revTPSS gives CaPd2Ga (space group Pnma) a magnetic moment of 0.0 μB per atom.
DFT (PBEsol) predicts that aluminum hafnium nitride (AlHf4N3) (space group P6_3/mmc, No. 194) has a magnetic moment of 0.0 μB per atom.
HSE06 hybrid DFT gives strontium hafnium oxide (Sr2Hf3O8) (space group P-1, No. 2) a magnetic moment of 0.0 μB per atom.
r2SCANh predicts that CaHKO4Si (space group P2_1, No. 4) has a magnetic moment of 0.0 μB per atom.